| formula | case | functional | remark | result |
|---|---|---|---|---|
| gas-phase reaction As(OMe)3 → As(OMe)2 + OMe | - | a collision-limit estimate on r2SCAN-D4//PBE0-D3(BJ) | not checked against measurements | log10 of an upper bound on the high-pressure rate constant in s⁻¹ at 200 °C -14.4; log10 of an upper bound on the high-pressure rate constant in s⁻¹ at 300 °C -8.6; log10 of an upper bound on the high-pressure rate constant in s⁻¹ at 400 °C -4.5 |
| gas-phase reaction RhCp(vtms)(CO) → RhCp(CO) + SiMe3(vinyl) | vtms: vinyltrimethylsilane | a collision-limit estimate on CCSD(T)//PBE0-D3(BJ) | not checked against measurements; a ground state's spin is unsure | log10 of an upper bound on the high-pressure rate constant in s⁻¹ at 200 °C -3.3; log10 of an upper bound on the high-pressure rate constant in s⁻¹ at 300 °C 0.9; log10 of an upper bound on the high-pressure rate constant in s⁻¹ at 400 °C 3.8 |
| the gas-phase reaction AsI → As + I | - | a collision-limit estimate on ωB97M-V//PBE0-D3(BJ) | not checked against measurements | log10 of an upper bound on the high-pressure rate constant in s⁻¹ at 200 °C -6.6; log10 of an upper bound on the high-pressure rate constant in s⁻¹ at 300 °C -2.9; log10 of an upper bound on the high-pressure rate constant in s⁻¹ at 400 °C -0.4 |
| gas-phase reaction Sc(C5Me5)3 → Sc(C5Me5)2 + C5Me5 | - | a collision-limit estimate on PBE0-D3(BJ) | not checked against measurements; at the collision or kT/h limit | log10 of an upper bound on the high-pressure rate constant in s⁻¹ at 300 °C 13.1; log10 of an upper bound on the high-pressure rate constant in s⁻¹ at 400 °C 13.1 |